Mo1 N4 W1 (C2) by DFT (r2SCAN) -> density 5.66 g/cm3, cohesive energy 5.75 eV per atom, density of states at the Fermi energy 0.20 per eV per atom
O5 Sn3 V1 (P1) by r²SCAN+U+rVV10 -> density 5.50 g/cm3, energy above the convex hull of competing phases 169 meV per atom